Simulation summary

The Al$_{Si}$ defect in Si$_4$Ge$_3$C (space group No. 215) (25% Al doping) was studied in LDA, where its density of states within about 0.4 eV of the Fermi level equals 0.270 states/eV per atom.
Within PBEsol, IrPd(110) (space group No. 123) (t$_{film}$ = 9.7 Å) is found to have a work function of 5.37 eV.
Within PBE+D3, the Cd$_{Ag}$ defect in Mg$_2$AgZn (space group No. 225) (on 1 of 8 sublattice sites) is found to have a density of states within about 0.4 eV of the Fermi level of 0.292 states/eV per atom.
Within PBEsol, a (100) film of Pd3In (about 8 Å thick ({110} on the underlying tetragonal axes), with Mg for the outermost In) is found to have a density of states within about 0.2 eV of the Fermi level of 0.725 states/eV per atom.
Within r2SCAN, the Sb$_{Sn}$ defect in SnGe$_4$C (space group No. 156) (on 1 of 4 sublattice sites) is found to have a substitution energy of 0.11 eV.
Within RPBE, the Pb$_{In}$ defect in 2H-silver indium oxide (space group No. 194) (on 1 of 8 sublattice sites) (remark: doubtful: it includes the strain energy of another functional's geometry) is found to have a substitution energy of 1.74 eV.
Within LDA, Ir$_4$Pd(100) (space group No. 12) (t$_{film}$ = 4.0 Å) is found to have a work function of 5.59 eV.
GeSiO$_4$(100) (space group No. 31) (t$_{film}$ = 6.9 Å) was studied in LDA, where its surface energy equals 2.75 J/m².
Within PBE, the neutral Nb$_{Ta}$ defect in TaNbC$_2$ (space group No. 187) (36-atom simulation cell) is found to have a density of states within about 0.4 eV of the Fermi level of 0.758 states/eV per atom.
Within r2SCAN+D3(BJ), a freestanding sheet of InGaSeTe (space group No. 160) (3-layer) (remark: doubtful) is found to have an ionization energy of 5.01 eV.
Within PBE, the (110) surface of Nb (space group Im-3m) (7.0 Å film) is found to have a surface energy of 2.12 J/m². When Nb (Im-3m) is measured, the mean surface energy is 2.1 J/m² (high temperature, near melting point).
Within PET-MAD-S 1.6 (machine-learned potential), Ta$_2$NbC$_3$ (space group No. 71) is found to have a shear modulus (Hill average) of 137.8 GPa, a Young's modulus (Hill average) of 348.0 GPa, a highest zone-centre vibration of the computed cell of 588.5 cm⁻¹, an energy of mixing from TaC and NbC in the Fm-3m structure of -13.51 meV/atom, a Poisson's ratio (Hill average) of 0.263 and a longitudinal speed of sound in a polycrystal of 5.934 km/s.
Within HSE06, Ca$_6$O$_4$SeS (space group No. 164) is found to have a calculated widest gap near the Fermi level of 2.106 eV and a calculated gap between filled and empty levels of 2.106 eV.
Within PBEsol, Pb4HfZr3O12 (space group I4mm) is found to have an electron effective mass of 0.32 electron masses.
I substituting for Se (site 2 of 2) in SnPt3S6Se2 (space group P3m1) (1 in 6) was studied in PBE+D3(BJ), where its calculated widest gap near the Fermi level equals 0.202 eV and its calculated gap between filled and empty levels equals 0.000 eV.
Within PBEsol, the (010) surface of NbW2Mo2 (space group Fmmm) (6.7 Å film) is found to have a surface energy of 3.29 J/m².